Simulation summary

Task: estimate the PBEsol result for Cr-doped polar orthorhombic HfO2 (Pca2₁) with Cr on 12.5% of cation sites and charge-compensating vacancies on 3.12% of O sites (zero external stress, one special quasi-random Hf28Cr4O62 cell, domain-wall-free switching with interchange of the spacer and polar layers) (remark: not checked against measurements).
Answer: ΔE(reversed − initial), same dopant site occupancy 36.9 meV per formula unit and spontaneous polarisation along c, taken as half the switched charge 44.6 μC cm⁻²

Task: estimate the r2SCAN result for the polar Pca2₁ phase of Hf0.5Zr0.5O2 with 3.12 cat.% Y and 3.12 cat.% P (fully relaxed, one Hf15Zr15YPO64 SQS, uniform switching through the tetragonal P4_2/nmc structure) (remark: not checked against measurements).
Answer: ΔE(reversed − initial), same dopant site occupancy -6.4 meV per formula unit and spontaneous polarisation along c, taken as half the switched charge 40.4 μC cm⁻²

Q: What does r2SCAN+rVV10 give for the polar Pca2₁ phase of Hf0.5Zr0.5O2 with 6.25 cat.% Y and 6.25 cat.% Ta ((001) film, +2% biaxial strain, Hf14Zr14Y2Ta2O64 SQS cell, homogeneous polarization switching with polar and spacer layers interchanged) (remark: not checked against measurements)?
A: The ΔE(reversed − initial), same dopant site occupancy is -2.5 meV per formula unit and the spontaneous polarisation along c, taken as half the switched charge is 45.0 μC cm⁻².

Task: estimate the LDA result for the polar Pca2₁ phase of ZrO2 with 3.12 cat.% Mg and 6.25 cat.% Ta (zero external stress, one special quasi-random Zr29Ta2MgO64 cell, domain-wall-free switching with interchange of the spacer and polar layers) (remark: not checked against measurements).
Answer: ΔE(reversed − initial), same dopant site occupancy -0.9 meV per formula unit and spontaneous polarisation along c, taken as half the switched charge 56.3 μC cm⁻²

Task: estimate the r2SCAN result for Er-doped polar orthorhombic HfO2 (Pca2₁) with Er on 6.25% of cation sites and charge-compensating vacancies on 1.56% of O sites (uniform switching through the tetragonal structure, (001) film, ε_biax = +2%, one quasirandom Hf30Er2O63 cell) (remark: not checked against measurements; the tetragonal structure is no minimum here, so the path may pass by others).
Answer: ΔE(reversed − initial), same dopant site occupancy 14.0 meV per formula unit and spontaneous polarisation along c, taken as half the switched charge 40.0 μC cm⁻²

Q: What does r2SCAN give for the polar Pca2₁ phase of ZrO2 with 3.12 cat.% Mg and 3.12 cat.% Mo (zero external stress, one special quasi-random Zr30MgMoO64 cell, domain-wall-free switching with interchange of the spacer and polar layers) (remark: not checked against measurements)?
A: The ΔE(reversed − initial), same dopant site occupancy is -2.0 meV per formula unit and the spontaneous polarisation along c, taken as half the switched charge is 49.0 μC cm⁻².

Task: estimate the r2SCAN result for polar orthorhombic (Pca21) HfO2 with Gd on 6.25% of the cation sites and compensating vacancies on 1.56% of the O sites ((001) film at -1% biaxial strain, one quasi-random Hf30Gd2O63 cell, uniform polarization reversal with the polar and spacer layers swapping roles) (remark: not checked against measurements).
Answer: ΔE(reversed − initial), same dopant site occupancy 21.9 meV per formula unit and spontaneous polarisation along c, taken as half the switched charge 50.6 μC cm⁻²

Task: estimate the PBEsol result for Sr-doped polar orthorhombic Hf0.75Zr0.25O2 (Pca2₁) with Sr on 3.12% of cation sites and charge-compensating vacancies on 1.56% of O sites (zero external stress, one special quasi-random Hf23Zr8SrO63 cell, domain-wall-free switching with interchange of the spacer and polar layers) (remark: not checked against measurements).
Answer: ΔE(reversed − initial), same dopant site occupancy 20.8 meV per formula unit and spontaneous polarisation along c, taken as half the switched charge 49.4 μC cm⁻²

Task: estimate the r2SCAN+rVV10 result for Pca21 ZrO2 with S replacing 1.56% of the anions (stress-free Zr32O63S supercell, uniform ferroelectric switching through the tetragonal phase) (remark: not checked against measurements).
Answer: ΔE(reversed − initial), same dopant site occupancy 0.1 meV per formula unit and spontaneous polarisation along c, taken as half the switched charge 56.1 μC cm⁻²

Task: estimate the r2SCAN+rVV10 result for the polar Pca2₁ phase of ZrO2 with 3.12 cat.% Ca and 6.25 cat.% Nb (zero external stress, one special quasi-random Zr29Nb2CaO64 cell, domain-wall-free switching with interchange of the spacer and polar layers) (remark: not checked against measurements).
Answer: ΔE(reversed − initial), same dopant site occupancy -0.3 meV per formula unit and spontaneous polarisation along c, taken as half the switched charge 53.8 μC cm⁻²

Task: estimate the LDA result for polar orthorhombic (Pca21) HfO2 with In on 6.25% of the cation sites and compensating vacancies on 1.56% of the O sites ((111) film at 0% biaxial strain, one quasi-random Hf30In2O63 cell, uniform polarization reversal with the polar and spacer layers swapping roles) (remark: not checked against measurements).
Answer: ΔE(reversed − initial), same dopant site occupancy 10.1 meV per formula unit and spontaneous polarisation along c, taken as half the switched charge 52.8 μC cm⁻²

Q: What does LDA give for Ge-alloyed polar Pca2₁ Hf0.75Zr0.25O2 with Ge on 6.25% of cation sites (zero external stress, one special quasi-random Hf23Zr7Ge2O64 cell, domain-wall-free switching with interchange of the spacer and polar layers) (remark: not checked against measurements)?
A: The ΔE(reversed − initial), same dopant site occupancy is -1.9 meV per formula unit and the spontaneous polarisation along c, taken as half the switched charge is 48.9 μC cm⁻².